Simulation summary

## a-InGaZnO₄ (low density, 5.53 g/cc), In atom (bonded to 6 O; 3.34 Å from the defect) at an O vacancy (charge +2; the missing O was bonded to 2 In and 1 Ga; nearest metals In at 2.5 Å, Ga at 3.0 Å, In at 3.0 Å, Zn at 3.1 Å and In at 3.3 Å)
r2SCAN results
remark: such values missed their lab check, which had only other elements; a learned potential made the glass
¹¹⁵In NMR quadrupolar coupling parameter C_Q: -126 MHz
quadrupolar asymmetry: 0.49

## glassy In₂O₃, In atom (with a share of the trapped electrons; neighbours O at 2.10, 2.16 and 2.19 Å; nearest metal In at 2.85 Å; 3.41 Å from the defect) at interstitial H (charge -1; as a hydroxyl; nearest metals In at 2.7 Å, In at 2.8 Å, In at 2.9 Å, In at 3.0 Å and In at 3.1 Å)
r2SCAN results
remark: such values missed their lab check, which had only other elements; a learned potential made the glass; it may ionize in a larger cell; metals trap two of the electrons, and in HSE06 such forms are almost never as stable as charge +1
¹¹⁵In NMR quadrupolar coupling parameter C_Q: -233 MHz
quadrupolar asymmetry: 0.88